{"formula": "Zr2TiIn", "sg": "C2/m", "xc": "r²SCAN", "V_zz(Zr) [×10²¹ V/m²]": 2.41, "EFG asymmetry parameter η at the Zr site": 0.57, "Zr quadrupolar coupling magnitude [MHz]": 10.3, "maximum zirconium nuclear quadrupole resonance (NQR) frequency [MHz]": 2.92, "V_zz(Ti) [×10²¹ V/m²]": -1.70, "EFG asymmetry parameter η at the Ti site": 0.60}
{"formula": "YTh2P3", "sg": "Immm", "xc": "r²SCAN", "reflectivity at 450 nm [%]": 31, "reflectivity at 550 nm [%]": 25, "reflectivity at 633 nm [%]": 20, "reflectivity at 650 nm [%]": 18}